[r²SCAN+rVV10] As4Th3 in Pnma: magnetic moment per atom = 0.0 μ_B/atom
[r²SCAN+D4] AgTe in P-421m: magnetic moment per atom = 0.0 μ_B/atom
[r²SCAN+D4] Bi2Ir3Pt2Sb4 in P-3m1: magnetic moment per atom = 0.0 μ_B/atom
[r²SCAN+rVV10] Al2Cl8Ga2HgS16Zn13 in P-4: magnetic moment per atom = 0.0 μ_B/atom
[HSE06+D3] AgMgCdAlTe4 in I-4: magnetic moment per atom = 0.0 μ_B/atom
[r2SCAN] HTi3 in R3m: magnetic moment per atom = 0.0 μ_B/atom
[r²SCAN+U] Y18MnMo5O36 in P-3 (remark: the magnetic order is undecided): magnetic moment per atom = 0.1 μ_B/atom
[r2SCAN] Ru2Si2Sm in P21/m (remark: 4f moments left out): magnetic moment per atom = 0.0 μ_B/atom
[r2SCAN] Al13Hf2Ti5 in P4/mmm (remark: the magnetic order is undecided): magnetic moment per atom = 0.1 μ_B/atom
[r2SCAN] BaBe4N12Sr9Ti2 in P4/nmm: magnetic moment per atom = 0.0 μ_B/atom
[r²SCAN+rVV10] Al5As3S3 in P3m1: magnetic moment per atom = 0.0 μ_B/atom
[r²SCAN+rVV10] As10S30Sc31 in P-1: magnetic moment per atom = 0.0 μ_B/atom
[r²SCAN+rVV10] Si3Y2 in Amm2: magnetic moment per atom = 0.0 μ_B/atom
[r2SCAN] CoGa(BO3)2 in R-3: magnetic moment per atom = 0.0 μ_B/atom
[r2SCAN] AlB6Ga5O18 in P-3: magnetic moment per atom = 0.0 μ_B/atom
[r²SCAN+rVV10] clinopyroxene ZnSiO3 in C2/c: magnetic moment per atom = 0.0 μ_B/atom
[r2SCAN] IrTa2W17 in P4/nmm: magnetic moment per atom = 0.0 μ_B/atom
[r2SCAN] Co3Ni2Pt in C2: magnetic moment per atom = 1.2 μ_B/atom
[r2SCAN] orthorhombic perovskite F3HgK: magnetic moment per atom = 0.0 μ_B/atom
[HSE06] O12Sb5Y3 in I-43m: magnetic moment per atom = 0.0 μ_B/atom
[r²SCANh] Bi12In19O48Re in C2 (remark: the magnetic order is undecided): magnetic moment per atom = 0.0 μ_B/atom
[r²SCAN+rVV10] BeGa2Se4 in I-4: magnetic moment per atom = 0.0 μ_B/atom
[r2SCAN] MgN2Ti in Pmc21: magnetic moment per atom = 0.0 μ_B/atom
[r2SCAN] La6NpO54Ta17 in P-1: magnetic moment per atom = 0.0 μ_B/atom
[r2SCAN] HfN2Ti2 in Immm: magnetic moment per atom = 0.0 μ_B/atom
[PBEsol] Ga2SiTa in Cmmm: magnetic moment per atom = 0.0 μ_B/atom
[HSE06] BaBeCa7Mn15P16 in P3m1: magnetic moment per atom = 0.1 μ_B/atom
[r²SCAN+U] NaNi2Al2SbSi2O12 in P-1: magnetic moment per atom = 0.0 μ_B/atom
[r2SCAN] Nb11WSi11B in Amm2: magnetic moment per atom = 0.0 μ_B/atom
[r²SCAN+rVV10] Tl2Si4O9 in P63/m: magnetic moment per atom = 0.0 μ_B/atom
[r2SCAN] Ga2MgNi in Cmcm: magnetic moment per atom = 0.0 μ_B/atom
[r²SCAN+rVV10] K7LiSi8 in Pa-3: magnetic moment per atom = 0.0 μ_B/atom